Computed values

orthorhombic Hf0.5Zr0.5O2 between TiN(111) electrodes with 5.6 more O per nm², Ti atom (bonded to 3 N at 2.05 to 2.09 Å and 3 O at 2.13 to 2.18 Å; bonded to the added O; in the electrode's outer plane that the polarization points towards) at interstitial O (1.2 Å outside the electrode's outer plane that the polarization points towards) in a stack
functional: LAK ΔSCF on r2SCAN geometries
remark: atoms' shifts narrowly missed their lab check; one small model of the interface; the oxide has a head-to-head domain wall; includes a wider rearrangement of the stack; atoms move off their sites
Ti 2p core-level shift relative to the same atom in the defect-free structure: 0.02 eV

bare buckled-dimer Ge(100)-p(2×2) surface, band of the symmetric N-C stretch of CH3 bonded to N (the lower in wavenumber of 2 such; one mode per cell) at the reacting site after the step Hf(NMe2)4 → Hf(NMe2)3* + NMe2*, 1.3 nm² cell
functional: rev-vdW-DF2
remark: not checked against measurements; the product may have lower forms
per-cell infrared absorption intensity for light polarized normal to the surface: 1.6 km/mol

H-passivated Si(110) (initially one H per top-layer Si) with HCl added at a coverage of 3.2 nm⁻², recoil ejection of H from the surface, kick along the outward normal to the H atom, which has 1 H-Si bond to the surface and lies 0.97 Å below the highest atom, 1.25 nm² cell at 0 K, one trajectory after a recoil of 4.168 eV
functional: r2SCAN molecular dynamics
rise in potential energy 1.95 fs into the simulation: 0.56 eV
rise in potential energy 4.18 fs into the simulation: 1.85 eV
rise in potential energy 7.2 fs into the simulation: 3.03 eV
rise in potential energy 11.71 fs into the simulation: 3.52 eV
rise in potential energy 19.15 fs into the simulation: 3.71 eV
rise in potential energy 29.19 fs into the simulation: 3.80 eV

a-Ga-Zn-O (cation ratio Ga:Zn = 5:1), O atom (bonded to 3 Ga; 2.87 Å from the defect) at interstitial H (charge +1; as a hydroxyl; nearest metals Ga at 2.5 Å, Ga at 2.6 Å, Ga at 3.1 Å, Ga at 3.4 Å and Ga at 3.5 Å)
functional: HSE06 on r2SCAN geometries
remark: such values missed their lab check; a learned potential made the glass
¹⁷O quadrupolar coupling constant C_Q: 5.62 MHz

hydroxylated α-Al2O3(0001), with 15.3 bridging OH per nm², reaction O-SiH(NMe2)2* + H2O → O-SiH(NMe2)(OH)* + HNMe2 (co-reactant's ligand exchange; following O-H* + SiH(NMe2)3 → O-SiH(NMe2)2* + HNMe2; the grafted Si is bonded to one O of the surface), 1.37 nm² cell
functional: HSE06-D3(BJ)//r2SCAN+rVV10
vacuum-referenced LUMO level of the slab after the step and desorption of any gaseous product: -0.83 eV

baddeleyite (ZrO2), Zr-site Sr adjacent to O-site Cl, charge +4, at a 3-fold site of O, C1 symmetry, atom: the defect's Cl, with 2 O, 3 Zr and 1 Sr as neighbours
functional: RPBE at r2SCAN's lattice
ωE (stiffest axis, all other atoms clamped): 459 cm-1

NiSi2 (Fm-3m), Mo diffusion by exchange with a vacancy, on Ni's site, paired with a vacancy of Ni, rich limits set by the pure elements or spontaneous vacancies, ignoring other compounds
functional: PBEsol on r2SCAN geometries
remark: the same calculation in r2SCAN missed its lab check; an upper bound; diffusion in real samples may be far faster
Q with thermal equilibrium vacancies (Ni-rich limit): 5.24 eV
Q with thermal equilibrium vacancies (Si-rich limit): 3.88 eV

the gas-phase abstraction Ga(CH3)3 + F → Ga(CH2)(CH3)2 + HF
functional: ωB97X-D3(BJ)
ΔSr(T = 298 K, P = 1 bar): 22.2 J/(mol K)
reaction zero-point energy change ΔE_ZPE: -8.6 kJ/mol

reaction WCl5(g) + 5 HI(g) → W(s) + 5/2 I2(g) + 5 HCl(g)
functional: rev-vdW-DF2
remark: this method missed its lab check, putting depositions too far uphill
ΔE_elec of reaction: 0.75 eV
reaction free energy at 200 °C with each gas at 1 bar: 0.05 eV
reaction free energy at 300 °C with each gas at 1 bar: -0.12 eV
reaction free energy at 400 °C with each gas at 1 bar: -0.28 eV

clean (0001) surface of the β polymorph of Si3N4, band of the antisymmetric C-H stretch of CH3 bonded to Si (the higher in wavenumber of 2 such; 2 modes per cell) at the reacting site after the step SiMe3(NMe2) → SiMe3* + NMe2*, 1.5 nm² cell
functional: r2SCAN+rVV10
remark: the product may have lower forms
mean length of the bonds involved in the stretch: 1.084 Å
axial component of the bond's Cartesian interatomic force constant: 32.0 eV/Å²

Ta(N(CH3)2)2 adsorbed on Al-terminated Al3Ta(110) precovered with 17.2 Al per nm², 1.4 nm² cell
functional: optB88-vdW//rev-vdW-DF2
remark: the same calculation in rev-vdW-DF2 missed its lab check on clean surfaces
formation energy referenced to solid Ta and gas-phase CH4, NH3 and H2: 2.71 eV
E_ads − E_ads(clean surface), positive if weaker: 0.20 eV

aqueous cleavage of the Si-O bond of Si-OH at a corner of the cage Si4O6, whose other corners bear H (a cluster model of SiO2) by water (helped by H3PO4), 3 further explicit waters, etchant at 1 mol/L, associative path
functional: ωB97M-V/SMD//B3LYP-D4
remark: this method missed its lab check
electronic energy of the product complex relative to the isolated reactants: -41.5 kJ/mol